First-principles data

Within r2SCAN+rVV10, triclinic Au1 P1 S4 (No. 2) is found to have a me* of 0.87 m0.
monoclinic Bi3 Mn1 O7 (No. 6) was studied in r2SCAN+U, where its me* equals 1.20 m0.
Within r2SCAN+rVV10, orthorhombic Cl1 I1 Zn1 (No. 65) is found to have a me* of 0.31 m0.
Within r2SCAN+rVV10, monoclinic C13H9N5O5Zn (No. 15) is found to have a me* of 8.00 m0.
Within r2SCAN+rVV10, orthorhombic Cl5 K2 Li1 Mg1 (No. 36) is found to have a me* of 0.44 m0.
Within r2SCAN meta-GGA, BaSrBr2F2 (P4mm) is found to have a me* of 0.56 m0.
Within r2SCAN+rVV10, Ga2TeSeS (Cc) is found to have a me* of 0.20 m0.
triclinic Cu6 F11 O1 (No. 1) was studied in r2SCAN meta-GGA, where its me* equals 7.80 m0.
Within r2SCAN+rVV10, C4H8Br4STe (P-1) is found to have a me* of 1.40 m0.
orthorhombic F8 Li3 Ti1 (No. 63) was studied in r2SCAN meta-GGA, where its me* equals 11.00 m0.
Within r2SCAN meta-GGA, orthorhombic Cu1 Hf1 Na1 S3 (No. 63) is found to have a me* of 0.67 m0.
Within r2SCAN meta-GGA, SrIrF6 (C2/m) is found to have a me* of 23.00 m0.